Computed values

We ran HSE06 on r2SCAN geometries on a Ga atom (bonded to 4 O; 3.15 Å from the defect) at an O vacancy (charge +2; the missing O was bonded to 1 Ga and 2 Zn; nearest metals Zn at 2.2 Å, Ga at 2.5 Å, Zn at 2.8 Å, Ga at 3.1 Å and Ga at 3.5 Å) in non-crystalline InGaZnO₄ (remark: such values missed their lab check; a learned potential made the glass) and found that its ⁷¹Ga NMR quadrupolar coupling parameter C_Q is -29.6 MHz.